{"formula": "amorphous Ga-Zn oxide (Ga:Zn = 5:1)", "case": "O atom (neighbours Ga at 1.84 Å (which has 4 O), Ga at 1.95 Å (4 O), Ga at 2.09 Å (4 O); 1.99 Å from the defect) at an O vacancy (charge +2; the missing O was bonded to 3 Ga; nearest metals Ga at 1.7 Å, Ga at 2.4 Å, Ga at 2.7 Å, Ga at 2.9 Å and Ga at 3.2 Å)", "xc": "r2SCAN with a full core hole", "remark": "such values missed their lab check; a learned potential made the glass", "shift of the onset of the O K-edge absorption (relative to the same atom without the defect) [eV]": -0.12, "shift of the centroid of the O K-edge absorption (relative to the same atom without the defect) [eV]": -0.55}
{"formula": "a-In-Ga-O (cation ratio In:Ga = 3:1)", "case": "O atom (neighbours Ga at 1.85 Å (which has 4 O), In at 2.14 Å (5 O), In at 2.18 Å (5 O); 2.61 Å from the defect) at an O vacancy (charge 0; the missing O was bonded to 3 In and 1 Ga; nearest metals In at 1.5 Å, In at 2.4 Å, Ga at 2.5 Å, In at 2.6 Å and In at 2.8 Å)", "xc": "r2SCAN with half a core hole", "remark": "such values missed their lab check; a learned potential made the glass; it may ionize in a larger cell; includes a lasting rearrangement of the glass", "shift of the onset of the O K-edge absorption (relative to the same atom without the defect) [eV]": -0.03, "shift of the centroid of the O K-edge absorption (relative to the same atom without the defect) [eV]": -0.18}
{"formula": "melt-quenched amorphous InGaZnO4 (quench rate 3 K/ps)", "case": "O atom (neighbours Ga at 1.77 Å (which has 3 O), Ga at 1.83 Å (4 O), Zn at 2.08 Å (5 O); 3.12 Å from the defect) at an O vacancy (charge +2; the missing O was bonded to 1 In, 1 Ga and 1 Zn; nearest metals In at 2.1 Å, Ga at 2.4 Å, Zn at 2.7 Å, Ga at 3.6 Å and Ga at 3.7 Å)", "xc": "LAK with a full core hole on r2SCAN geometries", "remark": "such values missed their lab check; a learned potential made the glass; includes a lasting rearrangement of the glass", "shift of the onset of the O K-edge absorption (relative to the same atom without the defect) [eV]": -1.52, "shift of the centroid of the O K-edge absorption (relative to the same atom without the defect) [eV]": -0.23}
{"formula": "a-InGaZnO (In:Ga:Zn = 2:1:3)", "case": "O atom (neighbours Zn at 1.94 Å (which has 3 O), Zn at 1.97 Å (3 O), Zn at 2.01 Å (4 O), Zn at 2.06 Å (4 O); 3.24 Å from the defect) at an O vacancy (charge 0; the missing O was bonded to 2 In and 2 Zn; nearest metals In at 1.3 Å, Zn at 2.1 Å, In at 2.4 Å, Zn at 3.1 Å and Zn at 3.1 Å)", "xc": "r2SCAN with half a core hole", "remark": "such values missed their lab check; a learned potential made the glass", "shift of the onset of the O K-edge absorption (relative to the same atom without the defect) [eV]": -0.31, "shift of the centroid of the O K-edge absorption (relative to the same atom without the defect) [eV]": 0.04}
{"formula": "a-InGaZnO (In:Ga:Zn = 2:3:1)", "case": "O atom (of a hydroxyl; neighbours Ga at 1.86 Å (which has 4 O), In at 2.11 Å (6 O); H at 1.023 Å; 1.02 Å from the defect) at interstitial H (charge +1; as a hydroxyl; nearest metals Ga at 2.3 Å, In at 2.6 Å, In at 2.7 Å, In at 2.9 Å and In at 2.9 Å)", "xc": "LAK with a full core hole on r2SCAN geometries", "remark": "such values missed their lab check; a learned potential made the glass", "shift of the onset of the O K-edge absorption (relative to the same atom without the defect) [eV]": 1.34, "shift of the centroid of the O K-edge absorption (relative to the same atom without the defect) [eV]": 0.98}
{"formula": "a-InGaZnO (In:Ga:Zn = 1:4:1)", "case": "O atom (neighbours Ga at 1.83 Å (which has 4 O), Ga at 1.86 Å (3 O), In at 2.21 Å (6 O); 2.3 Å from the defect) at an O vacancy (charge 0; the missing O was bonded to 3 Ga; nearest metals Ga at 1.6 Å, Ga at 1.7 Å, Ga at 2.4 Å, Ga at 2.8 Å and Ga at 3.2 Å)", "xc": "r2SCAN with half a core hole", "remark": "such values missed their lab check; a learned potential made the glass", "shift of the onset of the O K-edge absorption (relative to the same atom without the defect) [eV]": -0.36, "shift of the centroid of the O K-edge absorption (relative to the same atom without the defect) [eV]": -0.41}
{"formula": "a-Ga-Zn-O (cation ratio Ga:Zn = 1:1)", "case": "O atom (neighbours Ga at 1.93 Å (which has 4 O), Ga at 1.94 Å (4 O), Ga at 1.97 Å (4 O), Zn at 2.20 Å (4 O); 1.89 Å from the defect) at an O vacancy (charge +2; the missing O was bonded to 2 Ga and 1 Zn; nearest metals Ga at 1.7 Å, Ga at 2.0 Å, Zn at 2.3 Å, Ga at 2.6 Å and Ga at 2.7 Å)", "xc": "r2SCAN with a full core hole", "remark": "such values missed their lab check; a learned potential made the glass", "shift of the onset of the O K-edge absorption (relative to the same atom without the defect) [eV]": 0.17, "shift of the centroid of the O K-edge absorption (relative to the same atom without the defect) [eV]": -0.45}
{"formula": "a-InGaZnO (In:Ga:Zn = 3:2:1)", "case": "hydroxyl's O at interstitial H (charge +1)", "xc": "LAK with a full core hole on r2SCAN geometries", "remark": "such values missed their lab check; a learned potential made the glass; some sites include a lasting rearrangement of the glass", "shift of the onset of the O K-edge absorption (relative to the same atom without the defect, mean over the 8 sites where it's bonded to 2 In and 1 Ga) [eV]": 2.12, "shift of the onset of the O K-edge absorption (relative to the same atom without the defect, mean over the 4 sites where it's bonded to 2 In and 1 Zn) [eV]": 1.87, "shift of the onset of the O K-edge absorption (relative to the same atom without the defect, mean over the 5 sites where it's bonded to 1 In and 1 Ga) [eV]": 1.90, "shift of the centroid of the O K-edge absorption (relative to the same atom without the defect, mean over 32 sites) [eV]": 0.95, "shift of the centroid of the O K-edge absorption (relative to the same atom without the defect, lowest of 32 sites) [eV]": 0.49, "shift of the centroid of the O K-edge absorption (relative to the same atom without the defect, highest of 32 sites) [eV]": 1.58}
{"formula": "a-InGaZnO (In:Ga:Zn = 5:1:6)", "case": "O atom (of a hydroxyl; neighbours Zn at 1.98 Å (which has 4 O), Zn at 2.00 Å (4 O), In at 2.20 Å (5 O); H at 1.007 Å; 1.01 Å from the defect) at interstitial H (charge +1; as a hydroxyl; nearest metals Zn at 2.4 Å, Zn at 2.4 Å, In at 2.6 Å, Ga at 2.7 Å and In at 2.9 Å)", "xc": "r2SCAN with half a core hole", "remark": "such values missed their lab check; a learned potential made the glass", "shift of the onset of the O K-edge absorption (relative to the same atom without the defect) [eV]": 2.29, "shift of the centroid of the O K-edge absorption (relative to the same atom without the defect) [eV]": 1.47}
{"formula": "a-Ga-Zn-O (cation ratio Ga:Zn = 1:5)", "case": "O atom (neighbours Ga at 1.89 Å (which has 4 O), Zn at 1.92 Å (3 O), Zn at 2.06 Å (4 O), Zn at 2.29 Å (4 O); 2.72 Å from the defect) at an O vacancy (charge +2; the missing O was bonded to 1 Ga and 3 Zn; nearest metals Zn at 2.0 Å, Zn at 2.4 Å, Zn at 2.6 Å, Ga at 2.6 Å and Zn at 3.0 Å)", "xc": "r2SCAN with half a core hole", "remark": "such values missed their lab check; a learned potential made the glass", "shift of the onset of the O K-edge absorption (relative to the same atom without the defect) [eV]": -0.45, "shift of the centroid of the O K-edge absorption (relative to the same atom without the defect) [eV]": -0.25}
{"formula": "a-In-Zn-O (cation ratio In:Zn = 1:3)", "case": "O atom (neighbours Zn at 1.89 Å (which has 3 O), Zn at 1.95 Å (4 O), Zn at 1.97 Å (5 O), In at 2.14 Å (5 O); 2.17 Å from the defect) at an O vacancy (charge 0; the missing O was bonded to 1 In and 3 Zn; nearest metals In at 1.7 Å, Zn at 1.8 Å, Zn at 2.1 Å, Zn at 2.5 Å and In at 3.3 Å)", "xc": "LAK with a full core hole on r2SCAN geometries", "remark": "such values missed their lab check; a learned potential made the glass; it may ionize in a larger cell", "shift of the onset of the O K-edge absorption (relative to the same atom without the defect) [eV]": 0.15, "shift of the centroid of the O K-edge absorption (relative to the same atom without the defect) [eV]": 0.12}
{"formula": "a-Ga-Zn-O (cation ratio Ga:Zn = 1:2)", "case": "O atom (of a hydroxyl; neighbours Ga at 1.88 Å (which has 4 O), Zn at 1.98 Å (4 O); H at 1.037 Å; 1.04 Å from the defect) at interstitial H (charge +1; as a hydroxyl; nearest metals Ga at 2.3 Å, Zn at 2.4 Å, Ga at 2.4 Å, Ga at 2.6 Å and Zn at 2.7 Å)", "xc": "r2SCAN with a full core hole", "remark": "such values missed their lab check; a learned potential made the glass", "shift of the onset of the O K-edge absorption (relative to the same atom without the defect) [eV]": 1.65, "shift of the centroid of the O K-edge absorption (relative to the same atom without the defect) [eV]": 0.90}